Calculated properties

## cubic GaSb
LDA results
Vickers hardness predicted by an empirical model: 5.222 GPa
longitudinal sound velocity vl (polycrystalline): 4.224 km s⁻¹
vt (polycrystal): 2.458 km s⁻¹
elastic Debye temperature θD: 268.1 K
experiment: Knoop hardness = 448 kgf/mm² (zincblende, 300 K), longitudinal speed of sound = 4.3 km/s, transverse speed of sound = 2.52 km/s, Debye temperature = 270 K (sphalerite, at 80 K)